DFT results

Crystal; System; Theory; Remark; Areal density of contacts from the film's Hf to the electrode's Mo [per nm²]; Shortest length of contacts from the film's Hf to the electrode's Mo [Å]; Mean length of contacts from the film's Hf to the electrode's Mo [Å]; Areal density of contacts from the film's Zr to the electrode's Mo [per nm²]; Shortest length of contacts from the film's Zr to the electrode's Mo [Å]; Mean length of contacts from the film's Zr to the electrode's Mo [Å]
ferroelectric Pca2_1 Hf0.5Zr0.5O2(001) film sandwiched between Mo(110) electrodes under short-circuit conditions; 8 cation planes thick, ordered alloy, bcc Mo strained to fit the film, abrupt single-domain model, polarization counted from cubic fluorite, with 1/2 H added for each outermost cation at its top interface, polarized away from the top interface, at the interface that the polarization points away from; r2SCAN+rVV10; not checked against measurements; 12.6; 2.99; 3.45; 12.6; 3.00; 3.39